{"compound": "V3C2Si", "space_group": "P63/mmc", "system": "As substituting for Si, 1 in 8", "method": "HSEsol", "electronic density of states near the Fermi level (within about 0.4 eV) [states/eV per atom]": 0.508}
{"compound": "Cu3In2Pd3", "space_group": "Pmmm", "system": "Pb substitutional on In (Pb_In), 1 in every 8 substituted", "method": "r2SCAN meta-GGA", "electronic density of states near the Fermi level (within about 0.4 eV) [states/eV per atom]": 0.327}
{"compound": "Ag6Au3Ni2Rh", "space_group": "Cmmm", "method": "DFT (PBEsol)", "electronic density of states near the Fermi level (within about 0.4 eV) [states/eV per atom]": 0.943, "shear modulus (VRH average) [GPa]": 40.82, "E_Hill [GPa]": 112.5, "highest Γ-point phonon frequency of the simulation cell [cm⁻¹]": 218.2, "mixing enthalpy with respect to P4/mmm Ag2NiAu and P4/mmm Ag2RhAu [meV/atom]": 4.312, "Hill-averaged Poisson ratio": 0.378}
{"compound": "Ga7Pt2Sc", "space_group": "I4/mmm", "system": "neutral Ga monovacancy (V_Ga) (4-fold site), simulation box of 30 atoms", "method": "DFT (PBEsol)", "electronic density of states near the Fermi level (within about 0.4 eV) [states/eV per atom]": 0.337}
{"compound": "GeIrV6", "space_group": "Pm-3", "system": "Zn substitutional on Ge (Zn_Ge), 1 in every 4 substituted", "method": "HSE06 hybrid DFT", "electronic density of states near the Fermi level (within about 0.4 eV) [states/eV per atom]": 0.638}
{"compound": "BaCaGe2Rh2", "space_group": "P4mm", "method": "HSE12s", "electronic density of states near the Fermi level (within about 0.4 eV) [states/eV per atom]": 0.406}
{"compound": "Fe5Ga7Zr", "space_group": "Cm", "method": "r2SCAN meta-GGA", "electronic density of states near the Fermi level (within about 0.4 eV) [states/eV per atom]": 0.445, "spin polarisation near the Fermi level [%]": -21.04, "largest atomic spin magnetic moment [μ_B]": 2.720}
{"compound": "La2ScTe6Y3", "space_group": "P-1", "method": "HSE06 hybrid DFT", "electronic density of states near the Fermi level (within about 0.4 eV) [states/eV per atom]": 0.553}
{"compound": "GaIn3Sb4", "space_group": "C2", "method": "r2SCAN+SOC", "electronic density of states near the Fermi level (within about 0.4 eV) [states/eV per atom]": 0.394}
{"compound": "Ta3InB2", "space_group": "P63/mmc", "method": "WC", "electronic density of states near the Fermi level (within about 0.4 eV) [states/eV per atom]": 0.295}
{"compound": "Ru2ScZr", "space_group": "Fm-3m", "system": "neutral Ru-on-Sc antisite (Ru_Sc), simulation box of 32 atoms", "method": "DFT (PBEsol)", "remark": "doubtful: the average over energy may be far from the value at the Fermi level itself, and can even change the other way", "electronic density of states near the Fermi level (within about 0.4 eV) [states/eV per atom]": 0.504}
{"compound": "Mg5Si3", "space_group": "I4/mcm", "system": "Pb substitutional on Si (Pb_Si) (5-fold site), with 8.33% lead", "method": "DFT (PBEsol)", "electronic density of states near the Fermi level (within about 0.4 eV) [states/eV per atom]": 0.366}